Calculated properties

| Formula | Symmetry | Theory | Remark | ΔH_mix relative to Ba2NiBiO6 (Fm-3m) and Sr2NiBiO6 (Fm-3m) [meV atom⁻¹] |
|---|---|---|---|---|
| BaBi2Ni2O12Sr3 | P-4m2 | r2SCAN | doubtful: the cell and its end members may not have kept one structure | 1.532 |